Computed values

## ZnBeSe2 [I-42d]
hybrid DFT (HSE06) results
calculated least direct gap: 3.61 eV

## hexagonal lithium cadmium borate
DFT (r2SCAN) results
density: 4.56 g/cm³
energy above competing phases: -25 meV/atom
cohesive energy: 5.02 eV/atom
measured: density 4.5 g/cm³ (hexagonal, single crystal)

## SnAl2MgN4 [Pc]
DFT (r2SCAN) results
bulk modulus: 170 GPa

## Os2ThP2 [P4/nmm]
DFT (r2SCAN) results
net magnetic moment: 0.00 μB/atom

## Mn6B5C [Amm2]
DFT (r2SCAN) results
net magnetic moment: 1.14 μB/atom

## Nb6NaGe6Sb6 [P4/nmm]
DFT (r2SCAN) results
calculated band gap: 0.00 eV

## Hf6Sc2N9 [P-31m]
DFT (r2SCAN) results
calculated band gap: 0.00 eV

## Ta8Ir8Sr15KO48 [R3]
DFT (r2SCAN) results
volume: 12.6 Å³/atom

## eta2-AlCu [C2/m], (4 0 -1) slab
DFT (r2SCAN) results
surface energy: 1.48 J/m2

## Zr2Se [Pnnm], (1 0 0) slab
r2SCAN+rVV10 results
work function: 3.92 eV

## monoclinic perovskite bismuth scandate
DFT (r2SCAN) results
electronic permittivity by r2SCAN: 5.27

## CdTl2O2 [R-3m]
HSEsol results
net magnetic moment: 0.00 μB/atom

## PbSnP4N8 [Cm]
r2SCAN+rVV10 results
density: 4.82 g/cm³
energy above competing phases: -2 meV/atom
cohesive energy: 4.74 eV/atom

## KCu3Ni3Ga(P2O7)4 [P1]
r2SCAN+U results
density: 4.03 g/cm³

## BeGeO3 [P6_3cm]
DFT (r2SCAN) results
electrons' distance to the next band at their edge: 0.87 eV
holes' least distance to the next band, among the states near their edge: 0.00 eV
hole mass in the lightest direction: 3.75 mₑ
hole mass in the heaviest direction: 6.27 mₑ
distance from the holes' edge to the other spin's: 0.00 eV
holes' distance to the next band at their edge: 0.12 eV

## Ta19Nb4PbBi [P4mm], no spin
DFT (r2SCAN) results
calculated band gap: 0.00 eV

## NaInGe2N4 [Pc]
DFT (r2SCAN) results
formation energy: -0.26 eV/atom

## delafossite copper gallium oxide
DFT (r2SCAN) results
shear modulus: 66 GPa
Young's modulus: 176 GPa

## NiMg3LiO5 [Cm]
r2SCAN+U results
formation energy: -2.41 eV/atom

## K2Cu2HfTe4 [C222]
DFT (r2SCAN) results
bulk modulus: 25 GPa

## Sn3SiO12P2 [P2_12_12_1]
DFT (r2SCAN) results
volume: 13.9 Å³/atom

## Al2RhLi [R-3m]
DFT (r2SCAN) results
shear modulus: 75 GPa
Young's modulus: 186 GPa

## Ga2Mg3BaGe2O10Cl2 [P-1]
hybrid DFT (HSE06) results
formation energy: -2.29 eV/atom

## VTi8B18 [R-3m]
DFT (r2SCAN) results
shear modulus: 265 GPa
Young's modulus: 596 GPa

## Ta4Cu2O11 [P2_1/c]
DFT (r2SCAN) results
volume: 12.2 Å³/atom

## In2PtPd [P4/mmm]
DFT (r2SCAN) results
density: 12.56 g/cm³
states at Fermi level: 0.315 per eV per atom

## GeSi2Te4S2 [I-42d]
DFT (r2SCAN) results
net magnetic moment: 0.00 μB/atom

## Pt3K [Pm-3m]
DFT (r2SCAN) results
formation energy: 0.37 eV/atom

## Ag3Sn5P6 [I-42m]
DFT (r2SCAN) results
volume: 23.6 Å³/atom

## LaB3C3 [Cmme]
DFT (r2SCAN) results
density: 4.17 g/cm³
energy above competing phases: 133 meV/atom
cohesive energy: 6.77 eV/atom
states at Fermi level: 0.07 per eV per atom

## As2Te2S [R-3m]
an optimally tuned hybrid (PBE-based) results
tuned share of exact exchange at short range: 16.7 %
spread of the Wannier function that it's tuned on: 4.97 Å²

## NH4Mo6S12·3NH3 [Pm], (0 1 0) slab
r2SCAN+rVV10 results
surface energy: 0.21 J/m2